First-principles data

Within DFT (LDA), the MnNi3Ga (110) surface (C2/c) (film thickness 7.8 Å) is found to have a vacuum work function of 4.69 eV.